First-principles data

r²SCAN+rVV10 run on Cl/β-Si₃N₄(101̄0) (9.1 adatoms per nm² on the initially bare surface), reaction Cl(g) → Cl(surface), lateral cell area of 1.32 nm² (remark: not checked against measurements; a rebuilt layer, which a real surface needn't reach) finished: mean reaction energy (from zero up to this coverage) = -3.03 eV
rev-vdW-DF2//r²SCAN+rVV10 run on surface obtained from bare rutile TiO₂(110) by removing 3.5 O per nm² and incorporating 2 Br for every O lost, reaction O(surface) + Br2(g) → 2 Br(surface) + 1/2 O2(g), lateral cell area of 1.15 nm² (remark: not checked against measurements; sensitive to the slab's thickness) finished: mean reaction energy (from zero up to this coverage) = 0.82 eV
rev-vdW-DF2//r²SCAN+rVV10 run on Si(111), with one Cl on each top Si atom, after adsorbing 3.5 Cl per nm², reaction 1/2 Cl2(g) → Cl(surface), 1.15 nm² cell (remark: r2SCAN+rVV10 missed its lab check on metals; a rebuilt layer, which a real surface needn't reach) finished: mean reaction energy (from zero up to this coverage) = -0.78 eV, mean reaction energy (from 1.7 per nm² up to this coverage) = -1.15 eV
RPBE//r²SCAN+rVV10 run on clean Al(100) surface after uptake of 12.6 F atoms/nm², reaction 1/2 F2(g) → F(surface), lateral cell area of 1.27 nm² (remark: r2SCAN+rVV10 missed its lab check; a rebuilt layer, which a real surface needn't reach) finished: mean reaction energy (from zero up to this coverage) = -4.22 eV, mean reaction energy (from 9.4 per nm² up to this coverage) = -4.24 eV
r²SCAN+rVV10 run on clean (101̄0) surface of AlN following HCl adsorption to a coverage of 1.1 molecules/nm², reaction HCl(g) → HCl(surface, split or whole), lateral cell area of 0.93 nm² (remark: not checked against measurements) finished: mean reaction energy (from zero up to this coverage) = -3.50 eV
r²SCAN+rVV10 run on initially bare TiN(100), after replacing 2.8 N per nm² by O, reaction N(surface) + H2O(g) + 1/2 H2(g) → O(surface) + NH3(g), 0.71 nm² cell (remark: not checked against measurements) finished: mean reaction energy (from zero up to this coverage) = -0.52 eV, mean reaction energy (from 1.4 per nm² up to this coverage) = -0.46 eV
rev-vdW-DF2//r²SCAN+rVV10 run on hydroxylated β-Ga2O3(010), with 5.8 terminal OH and 5.8 bridging OH per nm², after replacing 0.7 OH per nm² by F, reaction OH(surface) + 1/2 F2(g) → F(surface) + 1/2 O2(g) + 1/2 H2(g), 1.37 nm² cell (remark: not checked against measurements) finished: mean reaction energy (from zero up to this coverage) = -0.67 eV
RPBE//r²SCAN+rVV10 run on clean Cu(100) surface after uptake of 11.8 H atoms/nm², reaction H(g) → H(surface), lateral cell area of 1.01 nm² (remark: r2SCAN+rVV10 missed its lab check) finished: mean reaction energy (from zero up to this coverage) = -2.31 eV